Simulation summary

crystal; case; method; remark; ⁶⁷Zn NQCC (C_Q) [MHz]
amorphous InGaZnO4; "Zn atom (bonded to 5 O; 3.52 Å from the defect) at interstitial H (charge -1; as H on metal; nearest metals Zn at 1.7 Å, In at 1.8 Å, Ga at 2.9 Å, Zn at 3.0 Å and In at 3.2 Å)"; HSE06 on r2SCAN geometries; "such values missed their lab check; a learned potential made the glass; usually not the lowest form at this charge; includes a lasting rearrangement of the glass"; 12.6